Computed values

Sr2Ca2Dy2NiAl2O11 in C2/m | DFT-r2SCAN (remark: with a line 90% as strong at 779 cm⁻¹) | position of the strongest Raman peak above 50 cm⁻¹ 583 cm-1